First-principles data

[optB88-vdW//rev-vdW-DF2] PF₂* → PF* + F* on Al/Ru-terminated RuAl(110) (remark: the same calculation in rev-vdW-DF2 missed its lab check): transition-state energy relative to the adsorbed reactant = 0.24 eV
[r2SCAN+rVV10//rev-vdW-DF2] SiF₂N(CH₃)₂* → SiFN(CH₃)₂* + F* on Si/Ti-terminated Ti₅Si₃(0001) (remark: the same calculation in rev-vdW-DF2 missed its lab check; run without spin, with rev-vdW-DF2's change with spin added; the program warned about an electronic state; the barrier may be too low, as DFT didn't follow the whole path): transition-state energy relative to the adsorbed reactant = 0.69 eV
[RPBE//rev-vdW-DF2] CH₃CCHC(CH₂)O* dissociation to CH₂CCHC(CH₂)O* and H* on NiSi(010) with mixed Ni/Si termination (indexed with b < a < c): transition-state energy relative to the adsorbed reactant = 1.08 eV
[rev-vdW-DF2] Co(acac)* → Co* + acac* on the Co/Si-terminated CoSi₂(110) surface, acac: acetylacetonate (remark: this method missed its lab check; the barrier may be too low, as DFT didn't follow the whole path): transition-state energy relative to the adsorbed reactant = 0.66 eV
[RPBE//rev-vdW-DF2] *(CH₃)₂NNH₂ → *CH₃N(CH₂)NH₂ + *H on PF₃*-precovered Ir(111), 2.9 PF₃* nm⁻², lateral cell area: 1.03 nm²: transition-state energy relative to the adsorbed reactant = 1.05 eV, ΔE_TS relative to the clean surface (gas-phase reference for both) = 0.44 eV
[rev-vdW-DF2] the reaction TiCpCl3* → TiCpCl2* + Cl* on Si-terminated C54-TiSi2(111) precovered with 8.8 Si per nm², 1.36 nm² cell (remark: this method missed its lab check on clean surfaces' barriers): transition-state energy relative to the adsorbed reactant = 0.32 eV, E_a,app (from the gas-phase reactant) = -0.26 eV, ΔE_TS relative to the clean surface (gas-phase reference for both) = -0.06 eV
[r2SCAN+rVV10//rev-vdW-DF2] elementary step Hf(NH₂)Br* → HfBr* + NH₂* on HfN(100) with mixed Hf/N termination (remark: the same calculation in rev-vdW-DF2 missed its lab check): transition-state energy relative to the adsorbed reactant = 1.64 eV
[optB88-vdW//rev-vdW-DF2] the reaction Rh(Cp)* → Rh* + (Cp)* on Rh(100) (remark: the same calculation in rev-vdW-DF2 missed its lab check): transition-state energy relative to the adsorbed reactant = 0.69 eV
[r2SCAN+rVV10//rev-vdW-DF2] reaction Co(iPr-amd)2* → Co(CH3CH(CH2)NC(CH3)NCH(CH3)CH3)(iPr-amd)* + H* on Co/Si-terminated CoSi(100) precovered with 3.8 I per nm², 1.56 nm² cell, iPr-amd: N,N'-diisopropylacetamidinate (remark: the same calculation in rev-vdW-DF2 missed its lab check on clean surfaces' barriers; the energy of spin polarization is rev-vdW-DF2's; the barrier may be too high, as the path starts above the reactants' lowest state; the search may have missed a lower arrangement of the layer; the slab's lower magnetic state isn't used; may be off by tenths of an eV, from the treatment of spin; may be bound too weakly, as this method favours another spin): transition-state energy relative to the adsorbed reactant = 0.71 eV
[optB88-vdW//rev-vdW-DF2] reaction Ru(hfac)2(CO)2* → Ru(CF3C(O)CC(CF3)O)(hfac)(CO)2* + H* on Ru(0001) precovered with 5.0 H per nm², 1.59 nm² cell, hfac: hexafluoroacetylacetonate (remark: the same calculation in rev-vdW-DF2 missed its lab check on clean surfaces' barriers; the search may have missed a lower arrangement of the layer): transition-state energy relative to the adsorbed reactant = 0.94 eV, ΔE_TS relative to the clean surface (gas-phase reference for both) = -0.08 eV
[rev-vdW-DF2] surface reaction AlH₃Br* → AlH₃* + Br* on aluminum-terminated D023-ZrAl₃(110) (remark: this method missed its lab check): transition-state energy relative to the adsorbed reactant = 0.10 eV
[optB88-vdW//rev-vdW-DF2] the reaction Pt(cyclo[C(CH2)CHCHCHCH])(CH3)3* → Pt(CH3)3* + cyclo[C(CH2)CHCHCHCH]* on Pt(111) (remark: the same calculation in rev-vdW-DF2 missed its lab check; an adsorbate's ring lies on the surface, and has nearly left its metal): transition-state energy relative to the adsorbed reactant = 0.03 eV
[r2SCAN+rVV10//rev-vdW-DF2] dissociation of adsorbed Al(C₂H₅)₃ into adsorbed Al(C₂H₅)₂ and C₂H₅ on mixed Al/Rh-terminated RhAl(110) precovered with 15.8 aluminum atoms per nm², lateral cell area: 1.01 nm² (remark: the same calculation in rev-vdW-DF2 missed its lab check on clean surfaces' barriers; the surface itself rearranges): transition-state energy relative to the adsorbed reactant = 0.05 eV, E_a,app (from the gas-phase reactant) = -1.34 eV, ΔE_TS relative to the clean surface (gas-phase reference for both) = 0.50 eV
[RPBE//rev-vdW-DF2] O loss from WO₂Cl₂* to give WOCl₂* and O* on the Si-terminated (112) facet of tetragonal-phase WSi₂ already covered by 12.1 O adatoms per nm², lateral cell area: 1.24 nm² (remark: the surface itself rearranges; the layer rearranges into a higher form than its reference, and a lower one may exist; an adsorbed state may be short-lived; it may split as it lands; the barrier may be far too high, as the path may not begin at the reactant's lowest pose; may include a further rebuilding of the surface; only an estimate, as no saddle converged; the reactant is unbound in this method, so this means little): transition-state energy relative to the adsorbed reactant = 0.43 eV
[r2SCAN+rVV10//rev-vdW-DF2] elementary step *N₂H₄ → 2 *NH₂ on Mo(110) in the presence of 3.6 preadsorbed PF₃ species per nm², lateral cell area: 1.12 nm² (remark: the same calculation in rev-vdW-DF2 missed its lab check on clean surfaces' barriers): transition-state energy relative to the adsorbed reactant = 0.60 eV, reverse activation energy relative to the separately adsorbed products = 2.85 eV, ΔE_TS relative to the clean surface (gas-phase reference for both) = -0.45 eV
[rev-vdW-DF2] CH₃N(CH₃)CH₂CHNCH₃(ads) → CH₃N(CH₃)CH₂CHNCH₂(ads) + H(ads) on Al-terminated NiAl(100) (remark: this method missed its lab check): transition-state energy relative to the adsorbed reactant = 0.67 eV, E_a,app (from the gas-phase reactant) = -2.78 eV